{"formula": "amorphous-phase InGaZnO4", "case": "O atom (bonded to 1 In, 1 Ga and 1 Zn; to 1 In, 1 Ga and 2 Zn without the defect; 1.72 Å from the defect) at interstitial H (charge +1; as a hydroxyl; nearest metals Zn at 2.2 Å, Zn at 2.4 Å, Zn at 2.7 Å, In at 2.7 Å and In at 2.9 Å)", "xc": "LAK on r2SCAN geometries", "remark": "such values missed their lab check; a learned potential made the glass", "¹⁷O quadrupolar coupling constant C_Q [MHz]": 2.79}